At the HSE06 hybrid DFT level, nitrogen at an interstitial site in 4H-SiC (4H polytype, charge +2, spin 1/2, about Cs symmetry, nucleus: Si with 3 C at 1.83 to 1.86 Å and 1 N at 1.84 Å, 1.84 Å from the atom with the most spin, mean of 2 alike) (remark: the isotropic part lacks core polarization) shows a ²⁹Si A-tensor principal component of least magnitude of 10.3 MHz, a ²⁹Si hyperfine parameter A$_2$ (principal values ordered by magnitude) of 11.1 MHz and a ²⁹Si HF tensor principal value A$_{ii}$ (largest in magnitude) of 11.3 MHz.

At the HSE06 hybrid DFT level, Mg on Si's site next to interstitial H in β-Si3N4 (P63/m) (charge 0, spin 1/2, about Cs symmetry, nucleus: Si with 4 N at 1.73 to 1.74 Å, 3.33 Å from the atom with the most spin, mean of 2 alike) (remark: the isotropic part lacks core polarization) shows a ²⁹Si A-tensor principal component of least magnitude of 2.53 MHz, a ²⁹Si hyperfine parameter A$_2$ (principal values ordered by magnitude) of 4.23 MHz and a ²⁹Si HF tensor principal value A$_{ii}$ (largest in magnitude) of 4.41 MHz.

At the HSE06 hybrid DFT level, a pair made of a carbon-for-oxygen substitution and a carbon-for-oxygen substitution in α-quartz SiO$_2$ (P3$_2$21) (charge -1, spin 1/2, about C1 symmetry, nucleus: Si with 3 O at 1.63 to 1.66 Å and 1 C at 1.80 Å, 2.83 Å from the atom with the most spin) (remark: the isotropic part lacks core polarization) shows a ²⁹Si A-tensor principal component of least magnitude of 20.7 MHz, a ²⁹Si hyperfine parameter A$_2$ (principal values ordered by magnitude) of 28.7 MHz and a ²⁹Si HF tensor principal value A$_{ii}$ (largest in magnitude) of 29.1 MHz.

According to HSE06 hybrid DFT, substitutional platinum in diamond cubic Si (Fd$\bar{3}$m) (charge +1, spin 1/2, about C3v symmetry, nucleus: Si with 3 Si at 2.35 to 2.38 Å and 1 Pt at 2.36 Å, 3.93 Å from the atom with the most spin, mean of 3 alike) (remark: rough, as it's sensitive to the k-mesh; the isotropic part lacks core polarization) has a ²⁹Si A-tensor principal component of least magnitude of -0.11 MHz, a ²⁹Si hyperfine parameter A$_2$ (principal values ordered by magnitude) of 1.28 MHz and a ²⁹Si HF tensor principal value A$_{ii}$ (largest in magnitude) of -12.4 MHz.